r2SCAN+rVV10 predicts that the reaction O-H* + HfCp2Me2 → O-Hf(C5H5)2Me* + CH4 (HfCp2Me2 = bis(cyclopentadienyl)dimethylhafnium) at a full inhibitor layer of acetic acid (bound by AcOH + OH* → C2H3O2* + H2O; 3.4 per nm²) on amorphous SiO₂ surface with an OH density of 4.1 nm⁻² (1.45 nm² of surface per supercell) (remark: one patch of a glass that a learned potential made; the slab has a lower form) has a Bader charge of the reacting O atom at the transition state of -1.53 e, a Bader charge of the reacting H atom at the transition state of 0.50 e, a Bader charge of the reacting Hf atom at the transition state of 2.24 e and a Bader charge of the reacting C atom at the transition state of -0.53 e.